crystal & symmetry & theory & formation enthalpy [eV per atom] \\
\hline
strontium ruthenium rhodium germanide (SrRuRhGe2) & I-4m2, tetragonal & DFT-r2SCAN & -0.72 \\
Th6Mn23-type Yb6Fe23 & - & DFT-r2SCAN & 0.06 \\